Task: estimate the r2SCAN result for BaZr₉C₆O₆ (C2/m).
Answer: V/N 15.0 Å^3/atom

Task: estimate the HSEsol result for Na2AgAuO2 (Fmmm).
Answer: computed lowest direct bandgap 2.47 eV, mass density 6.34 g cm⁻³ and E_hull (compound itself excluded from the hull) 35 meV/atom

Q: What does r2SCAN give for LiTa₄Os₅(31-1) surface (C2/m)?
A: The E_surf is 3.10 J m⁻².

Task: estimate the PBEsol result for Y₅GaS₄ (Cmcm).
Answer: V/N 20.9 Å^3/atom

Q: What does r2SCAN give for LaY₂Al₃O₉ (Pnma)?
A: The V/N is 10.5 Å^3/atom.

Q: What does HSE06 give for ZnGaAlSiN₄ (Pc)?
A: The heat of formation is -0.96 eV atom⁻¹.

Task: estimate the r2SCAN+rVV10 result for ordered Cs₀.₅K₀.₅Al₃O₂N₂ (P-42₁m).
Answer: V/N 13.2 Å^3/atom

Q: What does r2SCAN give for Cu4NiGa3Te8 (P-4)?
A: The E_hull (compound itself excluded from the hull) is 29 meV/atom, the cohesive energy E_c is 3.20 eV atom⁻¹ and the density of states at the Fermi level is 0.22 per eV per atom.

Task: estimate the r2SCAN result for ordered Na₀.₅Li₀.₅YC (I4/mmm).
Answer: total magnetic moment per atom 0.00 Bohr magnetons per atom

Task: estimate the r2SCAN result for La₂₃RuO₂₄(O₂)₁₂ (Pm).
Answer: V/N 15.5 Å^3/atom

Q: What does PBEsol give for a Hᵢ center in Y₆Zr₂₁C₂₆ (Fm-3m)?
A: The H binding energy (one added atom) is 1.51 eV, the volume occupied by a single inserted H atom is -0.2 Å^3 and the difference in total cell magnetic moment (with minus without one interstitial H atom) is -0.84 μ_B.

Task: estimate the r2SCAN result for TlGa₃(BO₃)₄ (R-3).
Answer: total magnetic moment per atom 0.00 Bohr magnetons per atom

Task: estimate the r2SCAN+rVV10 result for AgIn₅Se₈ (F-43m).
Answer: total magnetic moment per atom 0.00 Bohr magnetons per atom

Q: What does r2SCAN give for the (10-10) surface of Re3B4 (P63/mmc)?
A: The E_surf is 2.99 J m⁻².

Task: estimate the r2SCAN+rVV10 result for Ba₂Pt (P-3m1).
Answer: total magnetic moment per atom 0.00 Bohr magnetons per atom

Q: What does r2SCAN+U give for V7SiO20 (P-1)?
A: The compression modulus is 30 GPa.